Simulation summary

crystal & space group & case & method & remark & result \\
\hline
La3Sn & I4/mmm & - & AM05 & - & density of states within about 0.2 eV of the Fermi level 1.267 states/eV per atom; mean Fermi velocity 3.713 10⁵ m/s \\
AuHfTi & No. 129 & - & DFT (PBEsol) & - & lowest optical phonon at the zone centre (negative if imaginary) 64.29 cm⁻¹ \\
GaLi2O4Sc & No. 82 & lattice parameters set to Li2GaAlO4 values & LDA+U & - & calculated band gap 4.6 eV \\
CuGa2HfPd & No. 119 & lattice parameters set to HfPdCuSi2 values & DFT-LDA & - & density of states within about 0.2 eV of the Fermi level 0.627 states/eV per atom \\
PbGe2Te3 & Cm & +2% biaxial strain in the (001) plane & DFT-LDA & - & volume 28 Å³ per atom \\
CaHP & No. 62 & - & r2SCAN+D4 & doubtful & mean electronic relative permittivity 6.615; long-wavelength refractive index (mean over directions) 2.572 \\
TaWGeSi3 & P4mm & - & rev-vdW-DF2 & - & density of states within about 0.2 eV of the Fermi level 0.225 states/eV per atom \\
ZrCuAg2 & I-4m2 & on the lattice of ZrAuAg2 & WC & - & calculated band gap 0.0 eV \\